{"compound": "aqueous cleavage of the Ti-N bond of Ti(NH2)3-NHTi(NH2)3 (a cluster model of a nitrogen-rich nitride of Ti) by HO2⁻ (keeping its O-O bond)", "system": "3 further explicit waters, etchant at 1 mol/L, direct path with no adduct", "method": "r2SCAN-D4/SMD//B3LYP-D4", "remark": "this method missed its lab check; includes the metal's uptake of water; the metal may hold too few waters; forms with a further bridge, which can be much lower, were left out", "ΔG(separated reactants → reactant complex) at 25 °C [kJ mol⁻¹]": -283.2, "activation free energy with respect to the isolated reactants at 25 °C (Ti–O formation with Ti–N scission) [kJ mol⁻¹]": -263.3, "relative Gibbs energy of the post-reaction complex (25 °C, separated reactants as zero) [kJ mol⁻¹]": -331.2}
{"compound": "hydroxylated α-cristobalite SiO2(101) (single silanols, 4.9 OH/nm²)", "system": "gain peak (mostly the rock of CH3 bonded to N) in the infrared difference spectrum (after less before, reacting groups only, field normal to the surface, 20 cm-1 line width) of the step O-H* + Hf(NEtMe)4 → O-Hf(NEtMe)3* + HNEtMe, 1.6 nm² cell", "method": "r2SCAN+rVV10", "remark": "not checked against measurements; the product may have lower forms", "gain in integrated IR intensity per cell, taken as that of one line of matching height [km/mol]": 18}
{"compound": "vitreous AlN", "system": "one He atom, at one cell's bottleneck, in a ring of 4 Al and 4 N atoms, centred 1.82 Å from the nearest atom of the undisturbed glass, closest contact He to Al 1.96 Å", "method": "r2SCAN+rVV10", "remark": "a learned potential made the glass", "length of the activated jump [angstrom]": 5.6, "max. net displacement of a matrix atom in the diffusion jump [angstrom]": 0.1, "Em of that single hop from its higher-energy site (coarser settings) [eV]": 1.45, "migration energy Em for that individual jump from its deeper side, computed with coarser settings [eV]": 1.66}
{"compound": "monoclinic HfO2", "system": "In_{Hf} defect, net spin 1 μB at charge 0 and 0 μB at charge -1", "method": "r2SCAN meta-GGA", "remark": "the same atoms are lower as another defect; depends on the cell's size", "generalised configuration coordinate offset ΔQ between the 0 and -1 charge states [amu^½ Å]": 0.61, "ΔR_max between charge states 0 and -1 [angstrom]": 0.02}
{"compound": "bare Cu(111) slab", "system": "reaction MoCp2H2 → C10H11Mo* + H* (by C-H scission; MoCp2H2 = bis(cyclopentadienyl)dihydridomolybdenum), 0.88 nm² cell", "method": "r2SCAN+rVV10", "q_Bader of the reacting Cu atom at the transition state [e]": 0.18, "q_Bader of the reacting C atom at the transition state [e]": -0.32, "q_Bader of the reacting H atom at the transition state [e]": -0.06}
{"compound": "gaseous TiCl2(NH2)2⁻", "system": "doublet, anion of: diamidodichlorotitanium", "method": "ωB97X-D3(BJ)", "zero-point energy [eV]": 1.386}
{"compound": "P21/c HfO2 co-doped with 6.25% Al and 3.12% Si on the cation sublattice, charge-compensated by vacancies on 1.56% of O sites", "system": "stress-free, one quasi-random Hf29Al2SiO63 cell", "method": "r2SCAN+rVV10", "Al effective coordination number": 5.3, "mean interatomic distance from Al to its bonded neighbors [angstrom]": 1.930, "Hf effective coordination number": 6.4, "mean interatomic distance from Hf to its bonded neighbors [angstrom]": 2.111, "Si effective coordination number": 4.0, "mean interatomic distance from Si to its bonded neighbors [angstrom]": 1.674}
{"compound": "amorphous In-Ga-Zn oxide (In:Ga:Zn = 4:1:1)", "system": "O atom (bonded to 2 In and 1 Ga; to 3 In and 1 Ga without the defect; 3.72 Å from the defect) at interstitial H (charge -1; as a hydroxyl; nearest metals Ga at 2.4 Å, In at 2.6 Å, In at 2.7 Å, In at 2.8 Å and In at 3.2 Å)", "method": "r2SCAN meta-GGA", "remark": "not checked against measurements; a learned potential made the glass; metals trap two of the electrons, and in HSE06 such forms are almost never as stable as charge +1; includes a lasting rearrangement of the glass; without the cell's charged background, about 0.2 eV higher per unit of positive charge; with the core hole its sign may differ", "O 1s XPS binding energy shift (initial-state approximation) referenced to the mean of all O sites in the defect-free film [eV]": 0.10, "ΔEB(O 1s, initial state) with respect to the same site in the defect-free cell [eV]": -0.20}
{"compound": "BSG oxide with a 4:15 B-to-Si atomic ratio (simulation cell Si30B8O72)", "system": "reaction B-O + H2O → B-OH + H-O of one molecule with one B-O bond, at one 1.36 Å bond picked for a low transition state, with the attacked B bonded to 3 O, and the leaving O to 1 B and 1 Si at an angle of 141° to the bond, with the molecule beside it, before it reacts", "method": "r2SCAN+rVV10", "remark": "the glass is a bond-switching model", "leaving-group distance d(B–O_lg) at the attacked B [angstrom]": 1.42, "r(B_attacked–O_molecule) [angstrom]": 1.71, "distance d(O–H) between the molecule's O and the H being transferred [angstrom]": 0.98, "leaving O–transferred H separation [angstrom]": 2.60}
{"compound": "Si", "system": "Ta_{Si} defect, charge +1, Ta relaxed off the site, no free-carrier scattering, 1e20 defects/cm³", "method": "PBEsol (partly with r2SCAN force constants) + T-matrix and Boltzmann transport", "remark": "the same calculation in r2SCAN missed its lab check on dopants that give free carriers; from a small supercell, whose images affect the defect strongly", "average defect scattering rate of 1 THz phonons from mass contrast alone [ns⁻¹]": 1.4, "average defect scattering rate of 1.5 THz phonons from mass contrast alone [ns⁻¹]": 14, "average defect scattering rate of 2 THz phonons from mass contrast alone [ns⁻¹]": 220, "average defect scattering rate of 3 THz phonons from mass contrast alone [ns⁻¹]": 82, "average defect scattering rate of 4 THz phonons from mass contrast alone [ns⁻¹]": 50, "average defect scattering rate of 6 THz phonons from mass contrast alone [ns⁻¹]": 59}
{"compound": "reaction Ir(C2H4)2(acac)(g) + 23/2 N2O(g) → Ir(s) + 2 C2H4(g) + 5 CO2(g) + 23/2 N2(g) + 7/2 H2O(g)", "system": "acac: acetylacetonate", "method": "RPBE//rev-vdW-DF2", "remark": "this method missed its lab check, putting depositions too far uphill", "reaction energy from total electronic energies [eV]": -28.42, "ΔG_rxn (200 °C, each gas at 1 bar) [eV]": -35.89, "ΔG_rxn (300 °C, each gas at 1 bar) [eV]": -37.30, "ΔG_rxn (400 °C, each gas at 1 bar) [eV]": -38.73}
{"compound": "OH/NH-covered β-Si3N4(0001), with 6.0 OH nm⁻² and 6.0 NH nm⁻²", "system": "HfCl4 adsorbed on a full inhibitor layer of bis(dimethylamino)dimethylsilane (bound by SiMe2(NMe2)2 + H* → SiC4H12N* + C2H7N; 2.0 per nm²), 1.50 nm² cell", "method": "HSE06-D3(BJ)//r2SCAN+rVV10", "remark": "not checked against measurements; the slab has a lower form", "molecular ΔE_ads (negative for binding) [eV]": -0.88}
{"compound": "gaseous LaCl2(NMe2)", "system": "name: dichloro(dimethylamido)lanthanum", "method": "binary-encounter-Bethe (BEB) theory on Hartree-Fock orbitals with an ωB97M-V threshold", "remark": "not checked against measurements; Hartree-Fock's electronic state may differ from DFT's", "total ionisation cross section σ_ion for 70 eV electrons [Å²]": 19.1, "total ionisation cross section σ_ion for 100 eV electrons [Å²]": 18.4, "total ionisation cross section σ_ion for 200 eV electrons [Å²]": 14.4, "total ionisation cross section σ_ion for 500 eV electrons [Å²]": 8.34, "total ionisation cross section σ_ion for 1000 eV electrons [Å²]": 5.02}
{"compound": "the gas-phase ion-pair formation e⁻ + InHMeCl → InMeCl⁺ + H⁻ + e⁻", "method": "ωB97M-V//ωB97X-D3(BJ)", "remark": "not checked against measurements", "0 K thermochemical threshold energy [eV]": 9.09}
{"compound": "amorphous In-Ga-Zn oxide (In:Ga:Zn = 5:1:6)", "system": "H atom (neighbours Zn at 1.74 Å (which has 4 O), Zn at 1.74 Å (3 O), Zn at 1.77 Å (4 O); nearest O at 2.51 and 2.59 Å) at interstitial H (charge -1; as H on metal; nearest metals Zn at 1.7 Å, Zn at 1.7 Å, Zn at 1.8 Å, In at 2.9 Å and Zn at 3.3 Å)", "method": "LAK on r2SCAN geometries", "remark": "such values missed their lab check, which had only other elements; a learned potential made the glass; usually not the lowest form at this charge; includes a lasting rearrangement of the glass", "²H quadrupole coupling constant C_Q [MHz]": -0.027, "quadrupolar asymmetry": 0.80}
{"compound": "amorphous ternary oxide containing indium and zinc in a mole ratio of 2 to 1", "system": "In atom (neighbours O at 2.12, 2.14, 2.16 and 2.20 Å; nearest metal Zn at 2.88 Å; 2.07 Å from the defect) with the most spin in its sphere at an O vacancy (charge +1; the missing O was bonded to 1 In and 2 Zn; nearest metals Zn at 1.8 Å, In at 2.1 Å, Zn at 2.5 Å, In at 3.5 Å and In at 3.5 Å)", "method": "r2SCAN meta-GGA", "remark": "not checked against measurements; a learned potential made the glass; this method's Ga and In couplings were 30 to 70% too small in two measured radicals; the isotropic part lacks core polarization; this form is never the stable one in HSE06", "isotropic part of the ¹¹⁵In hyperfine tensor [MHz]": 2287, "smallest-magnitude principal value of the ¹¹⁵In hyperfine tensor [MHz]": 2196, "middle eigenvalue of the In-115 hyperfine matrix (ordered by magnitude) [MHz]": 2200, "¹¹⁵In hyperfine interaction along the principal axis of strongest coupling [MHz]": 2464}